Simulation summary

12H-Ru2Mn2Ba6Na2O17
functional: r2SCAN+U
magnitude of e²qQ/h at the Mn site: 2.20 MHz
position of the highest-frequency peak in the manganese NQR spectrum: 0.649 MHz
Ru-site V_zz: -1.48 ×10²¹ V/m²
Ru quadrupolar asymmetry parameter η_Q: 0.02
magnitude of e²qQ/h at the Ru site: 16.5 MHz
position of the highest-frequency peak in the ruthenium NQR spectrum: 4.94 MHz

HoIrGe2 (space group Immm)
functional: DFT (r2SCAN)
real dielectric function ε_1(633 nm): 7.8
imaginary part of the dielectric function at 633 nm: 13

InAgAu2 (space group I-4m2)
functional: DFT (r2SCAN)
unscreened free-carrier plasma energy ħω_p: 7.82 eV
smallest eigenvalue of the unscreened plasma frequency tensor: 7.22 eV
plasmonic figure of merit −ε′/ε″ at 633 nm: 1.4
percentage of solar radiation absorbed by an opaque slab: 19 %
visible light transmission (VLT) through a 10 nm film: 27 %
width of the photon-energy range with hyperbolic dispersion: 0.00 eV

RbAuUTe3 (space group Cmcm)
functional: r2SCAN+rVV10 shifted to the HSE06 gap
refractive index n (λ → ∞): 2.83
high-frequency dielectric constant ε_∞: 8.00
real refractive index (589 nm): 3.31
Δn (long-wavelength limit): 0.413
birefringence at 589 nm: 0.589
energy at which direct absorption first reaches 1 per micrometre: 1.60 eV

C26H38N6S2 (space group P-1)
functional: r2SCAN+rVV10
formation energy: -0.1 eV atom⁻¹

InZnON (space group Pca21)
functional: DFT (r2SCAN)
electron effective mass for density of states calculations: 0.085 m_e
effective density of states for electrons at room temperature: 6.2e+17 cm^-3
energy separation between the two lowest conduction bands: 3.30 eV
effective mass of a hole (m*_h): 2.1 m_e
hole density-of-states effective mass: 3.3 m_e
hole effective density of states (Nv) at room temperature: 1.5e+20 cm^-3

AuCrS2 (space group R-3m)
functional: DFT (r2SCAN)
average net Bader charge per Au atom: 0.18 e
average net Bader charge per Cr atom: 1.41 e
average net Bader charge per S atom: -0.80 e

C8H6BrCl3O (space group P-1)
functional: r2SCAN+rVV10
E_above_hull: 247 meV atom⁻¹
cohesive energy: 4.59 eV atom⁻¹
mass density: 2.07 g/cc